Compound, Case, Theory, Remark, Result
InGaZnO4 in the amorphous state, "Zn atom (bonded to 3 O; to 4 O without the defect; 2.53 Å from the defect) at an O vacancy (charge 0; the missing O was bonded to 1 In, 1 Ga and 2 Zn; nearest metals Ga at 1.8 Å, In at 2.3 Å, Zn at 2.5 Å, Zn at 2.5 Å and Zn at 3.2 Å)", LAK on r²SCAN geometries, such values missed their lab check; a learned potential made the glass, quadrupole coupling C_Q of ⁶⁷Zn 50.7 MHz
a-InGaZnO (In:Ga:Zn = 3:1:2), "Zn atom (bonded to 4 O at 1.89 to 2.09 Å), defect-free, quenched sample 1", HSE06 on r²SCAN geometries, such values missed their lab check; a learned potential made the glass, quadrupole coupling C_Q of ⁶⁷Zn 30.0 MHz
amorphous GaZnO_x (Ga/Zn = 1/5), "Zn atom (bonded to 4 O; 3.94 Å from the defect) at an O vacancy holding one H (charge -1; as H on metal; the missing O was bonded to 4 Zn; nearest metals Zn at 1.7 Å, Zn at 2.1 Å, Zn at 2.2 Å, Zn at 2.7 Å and Ga at 3.1 Å)", HSE06 on r²SCAN geometries, "such values missed their lab check; a learned potential made the glass; it may ionize in a larger cell; metals trap two of the electrons, and in HSE06 such forms are almost never as stable as charge +1", quadrupole coupling C_Q of ⁶⁷Zn -30.6 MHz
a-InGaZnO (In:Ga:Zn = 1:1:2), "Zn atom (bonded to 4 O; 3.95 Å from the defect) at interstitial H (charge -1; as H on metal; nearest metals In at 1.8 Å, In at 2.0 Å, In at 2.9 Å, Zn at 3.0 Å and Zn at 3.0 Å)", r2SCAN, such values missed their lab check; a learned potential made the glass; usually not the lowest form at this charge; includes a lasting rearrangement of the glass, quadrupole coupling C_Q of ⁶⁷Zn -22.5 MHz; field-gradient asymmetry η 0.87
a-InGaZnO (In:Ga:Zn = 5:1:3), "Zn atom (bonded to 5 O; to 4 O without the defect; 3.89 Å from the defect) at interstitial H (charge -1; as a hydroxyl; nearest metals Zn at 2.4 Å, Zn at 2.5 Å, In at 2.5 Å, In at 2.9 Å and In at 3.3 Å)", r2SCAN, "such values missed their lab check; a learned potential made the glass; it may ionize in a larger cell; metals trap two of the electrons, and in HSE06 such forms are almost never as stable as charge +1; includes a lasting rearrangement of the glass; the sign means little, as η is near 1", quadrupole coupling C_Q of ⁶⁷Zn -19.7 MHz; field-gradient asymmetry η 0.91
a-InGaZnO (In:Ga:Zn = 1:1:4), "Zn atom (bonded to 5 O at 2.00 to 2.12 Å), defect-free, quenched sample 1", HSE06 on r²SCAN geometries, such values missed their lab check; a learned potential made the glass, quadrupole coupling C_Q of ⁶⁷Zn 14.5 MHz
amorphous InZnO_x (In/Zn = 1/5), "Zn atom (bonded to 5 O; 3.23 Å from the defect) at interstitial H (charge +1; as a hydroxyl; nearest metals Zn at 2.4 Å, Zn at 2.4 Å, Zn at 2.4 Å, Zn at 2.5 Å and Zn at 2.5 Å)", HSE06 on r²SCAN geometries, such values missed their lab check; a learned potential made the glass, quadrupole coupling C_Q of ⁶⁷Zn 18.2 MHz
amorphous InZnO_x (In/Zn = 1/3), "Zn atom (bonded to 4 O; 2.68 Å from the defect) at interstitial H (charge +1; as a hydroxyl; nearest metals Zn at 2.3 Å, In at 2.5 Å, Zn at 2.7 Å, Zn at 2.7 Å and Zn at 2.8 Å)", LAK on r²SCAN geometries, such values missed their lab check; a learned potential made the glass; includes a lasting rearrangement of the glass, quadrupole coupling C_Q of ⁶⁷Zn 46.6 MHz
amorphous GaZnO_x (Ga/Zn = 2/1), "Zn atom (bonded to 4 O; 3.39 Å from the defect) at an O vacancy holding two H (charge +2; as one H on metal and a hydroxyl; the missing O was bonded to 3 Ga; nearest metals Ga at 1.6 Å, Ga at 2.0 Å, Ga at 2.7 Å, Ga at 3.4 Å and Ga at 3.4 Å)", HSE06 on r²SCAN geometries, such values missed their lab check; a learned potential made the glass; includes a lasting rearrangement of the glass, quadrupole coupling C_Q of ⁶⁷Zn -16.2 MHz
a-InGaZnO (In:Ga:Zn = 2:1:1), "Zn atom (bonded to 4 O; 3.01 Å from the defect) at interstitial H (charge +1; as a hydroxyl; nearest metals Ga at 2.4 Å, In at 2.5 Å, Zn at 2.6 Å, In at 2.6 Å and Zn at 3.0 Å)", r2SCAN, such values missed their lab check; a learned potential made the glass, quadrupole coupling C_Q of ⁶⁷Zn -14.7 MHz; field-gradient asymmetry η 0.07
a-InGaZnO (In:Ga:Zn = 4:1:1), "Zn atom (bonded to 5 O; 3.15 Å from the defect) at interstitial H (charge -1; as a hydroxyl; nearest metals Ga at 2.5 Å, Zn at 2.7 Å, In at 2.7 Å, Zn at 3.1 Å and In at 3.2 Å)", HSE06 on r²SCAN geometries, "such values missed their lab check; a learned potential made the glass; it may ionize in a larger cell; metals trap two of the electrons, and in HSE06 such forms are almost never as stable as charge +1", quadrupole coupling C_Q of ⁶⁷Zn -25.1 MHz
a-InGaZnO (In:Ga:Zn = 1:3:6), "Zn atom (bonded to 5 O; to 4 O without the defect; 3.95 Å from the defect) at an O vacancy holding one H (charge -1; as H on metal; the missing O was bonded to 1 In, 1 Ga and 1 Zn; nearest metals Ga at 2.1 Å, Zn at 2.3 Å, Zn at 3.1 Å, In at 3.4 Å and Zn at 3.5 Å)", LAK on r²SCAN geometries, "such values missed their lab check; a learned potential made the glass; it may ionize in a larger cell; metals trap two of the electrons, and in HSE06 such forms are almost never as stable as charge +1", quadrupole coupling C_Q of ⁶⁷Zn -20.1 MHz
amorphous GaZnO_x (Ga/Zn = 1/2), "Zn atom (bonded to 4 O at 1.94 to 2.16 Å), defect-free, quenched sample 1", r2SCAN, such values missed their lab check; a learned potential made the glass, quadrupole coupling C_Q of ⁶⁷Zn -12.2 MHz; field-gradient asymmetry η 0.43
amorphous In-Ga-Zn oxide (In:Ga:Zn = 5:1:6), "Zn atom (bonded to 4 O at 1.94 to 2.07 Å), defect-free, quenched sample 3", r2SCAN, such values missed their lab check; a learned potential made the glass, quadrupole coupling C_Q of ⁶⁷Zn 15.4 MHz; field-gradient asymmetry η 0.59
amorphous InZnO_x (In/Zn = 1/1), "Zn atom (bonded to 3 O; to 4 O without the defect; 3.21 Å from the defect) at interstitial H (charge -1; as a hydroxyl; nearest metals Zn at 2.2 Å, Zn at 2.4 Å, In at 2.6 Å, In at 2.6 Å and In at 2.7 Å)", HSE06 on r²SCAN geometries, "such values missed their lab check; a learned potential made the glass; metals trap two of the electrons, and in HSE06 such forms are almost never as stable as charge +1; includes a lasting rearrangement of the glass", quadrupole coupling C_Q of ⁶⁷Zn 23.8 MHz
a-InGaZnO (In:Ga:Zn = 2:1:2), "Zn atom (bonded to 4 O; 2.27 Å from the defect) at interstitial H (charge -1; as H on metal; nearest metals Zn at 1.5 Å, Zn at 1.9 Å, Zn at 2.3 Å, In at 2.7 Å and Zn at 3.3 Å)", HSE06 on r²SCAN geometries, such values missed their lab check; a learned potential made the glass; usually not the lowest form at this charge; includes a lasting rearrangement of the glass, quadrupole coupling C_Q of ⁶⁷Zn 25.1 MHz
a-InGaZnO (In:Ga:Zn = 2:2:1), "Zn atom (bonded to 4 O; to 5 O without the defect; 2.48 Å from the defect) at interstitial H (charge -1; as H on metal; nearest metals Ga at 1.6 Å, Ga at 2.4 Å, Zn at 2.5 Å, Zn at 3.0 Å and In at 3.5 Å)", LAK on r²SCAN geometries, such values missed their lab check; a learned potential made the glass; usually not the lowest form at this charge; includes a lasting rearrangement of the glass, quadrupole coupling C_Q of ⁶⁷Zn -30.2 MHz
a-InGaZnO (In:Ga:Zn = 4:2:3), "Zn atom (bonded to 4 O; 3.68 Å from the defect) at an O vacancy holding one H (charge +1; as H on metal; the missing O was bonded to 1 In, 1 Ga and 1 Zn; nearest metals Ga at 1.9 Å, Zn at 2.3 Å, In at 2.6 Å, Zn at 3.0 Å and In at 3.5 Å)", LAK on r²SCAN geometries, such values missed their lab check; a learned potential made the glass, quadrupole coupling C_Q of ⁶⁷Zn 28.7 MHz